formula	space group	system	theory	remark	result	experiment
NaAlSiO4	I-4	-	HSE06 hybrid DFT	-	calculated density 2.501 g/cm³; nearest-neighbor distance averaged over all atoms 1.754 Å; cell length a 5.007 Å; c 7.524 Å; mean distance d_avg of the 2 nearest atoms from the O site 1.687 Å	NaAlSiO4 (carnegieite (triclinic)): density 2.51 g/cm³
AgAuS	C2/c	-	r²SCAN+D3(BJ)	-	calculated density 8.453 g/cm³; nearest-neighbor distance averaged over all atoms 2.395 Å; cell length a 10.18 Å; cell length b 8.123 Å; c 8.070 Å; interaxial angle β in the conventional cell 127.5 degrees	AgAuS (petrovskaite): density 9.44 g/cm³ (X-ray density)
InAlBAs3	Pm	Pm configuration, 56% heteroatomic pairs	r2SCAN meta-GGA	-	calculated density 4.907 g/cm³; nearest-neighbor distance averaged over all atoms 2.267 Å	-
Au3TaSe4	Imm2	-	r2SCAN meta-GGA	-	calculated density 7.703 g/cm³; nearest-neighbor distance averaged over all atoms 2.450 Å; cell length a 8.151 Å; cell length b 8.739 Å; c 13.17 Å	-
NbTe3	P2_1/m	-	r²SCAN+D3(BJ)	-	calculated density 7.263 g/cm³; nearest-neighbor distance averaged over all atoms 2.847 Å; cell length a 5.906 Å; cell length b 3.703 Å; c 10.08 Å; interaxial angle β in the conventional cell 99.17 degrees	-
NiS	Cmc21	-	DFT (PBEsol)	-	calculated density 4.933 g/cm³; nearest-neighbor distance averaged over all atoms 2.151 Å; cell length a 3.398 Å; cell length b 5.918 Å; c 6.077 Å; mean distance d_avg of the 4 nearest atoms from the Ni site 2.155 Å	NiS (γ, R3m): density 5.34 g/cm³ (powder, 303 K, printed as relative density)
Ti2PtAl3	R-3m	-	r2SCAN meta-GGA	-	calculated density 6.603 g/cm³; nearest-neighbor distance averaged over all atoms 2.662 Å; cell length a 5.149 Å; c 12.21 Å; mean distance d_avg of the 16 nearest atoms from the Ti site 3.021 Å	-
MnV5Cr2	I4/mmm	-	r2SCAN meta-GGA	doubtful: a missing or small moment may come from starting with too little spin, or none	calculated density 7.014 g/cm³; nearest-neighbor distance averaged over all atoms 2.515 Å; cell length a 5.807 Å; c 5.807 Å; mean distance d_avg of the 8 nearest atoms from the Mn site 2.515 Å	-
Sc2GeTe	P3m1	P3m1 order with 25% unlike pairs	r2SCAN meta-GGA	-	calculated density 5.056 g/cm³; nearest-neighbor distance averaged over all atoms 2.808 Å	-
TiCoIrPt	P4_222	-	r2SCAN meta-GGA	-	calculated density 14.28 g/cm³; nearest-neighbor distance averaged over all atoms 2.590 Å; cell length a 6.343 Å; c 5.713 Å; mean distance d_avg of the 8 nearest atoms from the Pt site 2.697 Å	-
VMo3SSe7	P3m1	-	rVV10	-	calculated density 6.122 g/cm³; nearest-neighbor distance averaged over all atoms 2.536 Å; cell length a 3.342 Å; c 25.90 Å; mean distance d_avg of the 6 nearest atoms from the V site 2.517 Å	-
Ti6Nb3FeRu2	Cmmm	-	DFT (PBEsol)	-	calculated density 7.474 g/cm³; nearest-neighbor distance averaged over all atoms 2.642 Å; cell length a 4.286 Å; cell length b 12.83 Å; c 6.656 Å; mean distance d_avg of the 8 nearest atoms from the Ru site 2.614 Å	-
TaNbCN	P2_1/m	-	r2SCAN meta-GGA	-	calculated density 11.25 g/cm³; nearest-neighbor distance averaged over all atoms 2.185 Å	-
CsRbO8BrCl	R3m	-	HSE06 hybrid DFT	-	calculated density 3.199 g/cm³; nearest-neighbor distance averaged over all atoms 1.803 Å; cell length a 5.913 Å; c 23.75 Å; mean distance d_avg of the 6 nearest atoms from the Rb site 2.986 Å	-
YSc3Sb3Te	Immm	Immm order with 42% unlike pairs	r2SCAN meta-GGA	-	calculated density 5.584 g/cm³; nearest-neighbor distance averaged over all atoms 2.937 Å; cell length a 8.442 Å; cell length b 8.446 Å; c 11.96 Å	-
Sc2CrCo3	R-3m	-	r2SCAN meta-GGA	-	calculated density 6.589 g/cm³; nearest-neighbor distance averaged over all atoms 2.458 Å; cell length a 5.020 Å; c 11.04 Å; mean distance d_avg of the 6 nearest atoms from the Cr site 2.342 Å	-
MoPt2Se5Te	P3m1	-	rVV10	-	calculated density 8.087 g/cm³; nearest-neighbor distance averaged over all atoms 2.596 Å; cell length a 3.733 Å; c 17.16 Å; mean distance d_avg of the 6 nearest atoms from the Mo site 2.717 Å	-
C6H8As2	P2_1/c	-	HSE06+D3	-	calculated density 2.139 g/cm³; nearest-neighbor distance averaged over all atoms 1.226 Å; cell length a 4.952 Å; cell length b 5.736 Å; c 13.33 Å; interaxial angle β in the conventional cell 109.4 degrees	-
BaFeGeO6	P312	-	r2SCAN meta-GGA	-	calculated density 4.879 g/cm³; nearest-neighbor distance averaged over all atoms 1.940 Å; cell length a 4.959 Å; c 5.781 Å; mean distance d_avg of the 6 nearest atoms from the Fe site 1.843 Å	-
Ag4In3Sb	Cmmm	-	r2SCAN meta-GGA	-	calculated density 8.088 g/cm³; nearest-neighbor distance averaged over all atoms 2.849 Å; cell length a 6.439 Å; cell length b 12.11 Å; c 4.728 Å; mean distance d_avg of the 6 nearest atoms from the Ag site 2.917 Å	-
Y4STe5	C2/m	-	DFT (PBEsol)	-	calculated density 5.484 g/cm³; nearest-neighbor distance averaged over all atoms 2.942 Å; cell length a 18.32 Å; cell length b 4.159 Å; c 8.384 Å; interaxial angle β in the conventional cell 103.4 degrees	-
Na2PbSiSe4	I-42m	-	HSE06 hybrid DFT	-	calculated density 3.988 g/cm³; nearest-neighbor distance averaged over all atoms 2.512 Å; cell length a 6.274 Å; c 12.63 Å; mean distance d_avg of the 4 nearest atoms from the Pb site 2.993 Å	-
CaIrO3-type gallia	Cmcm	-	DFT (PBEsol)	-	calculated density 6.714 g/cm³; nearest-neighbor distance averaged over all atoms 1.961 Å; cell length a 2.794 Å; cell length b 9.288 Å; c 7.146 Å; shortest interatomic distance involving Ga 1.948 Å	Ga2O3 (α, R-3c): density 6.44 g/cm³ (X-ray density)
TiRuCu	I4mm	-	r2SCAN meta-GGA	-	calculated density 8.520 g/cm³; nearest-neighbor distance averaged over all atoms 2.596 Å; cell length a 3.126 Å; c 8.478 Å; mean distance d_avg of the 10 nearest atoms from the Ti site 2.658 Å	-
PbMg2ZnSe4	Pm	-	r2SCAN meta-GGA	-	calculated density 4.733 g/cm³; nearest-neighbor distance averaged over all atoms 2.551 Å; cell length a 6.961 Å; cell length b 4.185 Å; c 7.688 Å; interaxial angle β in the conventional cell 93.58 degrees	-
Nb2SSeTe2	P3m1	-	r²SCAN+D3(BJ)	-	calculated density 6.410 g/cm³; nearest-neighbor distance averaged over all atoms 2.618 Å; cell length a 3.549 Å; c 13.11 Å; mean distance d_avg of the 6 nearest atoms from the Nb site 2.666 Å	-
Cd3HgS4	Amm2	-	HSE06 hybrid DFT	-	calculated density 5.383 g/cm³; nearest-neighbor distance averaged over all atoms 2.553 Å; cell length a 4.176 Å; cell length b 8.343 Å; c 11.79 Å; mean distance d_avg of the 4 nearest atoms from the S site 2.555 Å	-
zinc monoselenide	P-3m1	-	rev-vdW-DF2	-	calculated density 5.095 g/cm³; nearest-neighbor distance averaged over all atoms 2.463 Å; cell length a 4.055 Å; c 6.608 Å; mean distance d_avg of the 4 nearest atoms from the Zn site 2.513 Å	ZnSe (zincblende, F-43m): density 5.262 g/cm³
Pt2Ni	Immm	opposite spins on successive (110) layers	r2SCAN meta-GGA	-	calculated density 17.77 g/cm³; nearest-neighbor distance averaged over all atoms 2.652 Å	-
Sb3InTe6	R-3m	R-3m order with 0% unlike pairs	r²SCAN+D3(BJ)	-	calculated density 6.445 g/cm³; nearest-neighbor distance averaged over all atoms 3.005 Å; cell length a 4.267 Å; c 122.1 Å	-
CrCu4	I4/m	-	DFT (PBEsol)	-	calculated density 8.617 g/cm³; nearest-neighbor distance averaged over all atoms 2.539 Å; cell length a 5.721 Å; c 3.605 Å; mean distance d_avg of the 12 nearest atoms from the Cu site 2.554 Å	-
Al4Pb	P-3m1	-	DFT (PBEsol)	-	calculated density 5.249 g/cm³; nearest-neighbor distance averaged over all atoms 2.878 Å; cell length a 3.087 Å; c 12.08 Å; mean distance d_avg of the 12 nearest atoms from the Al site 3.013 Å	-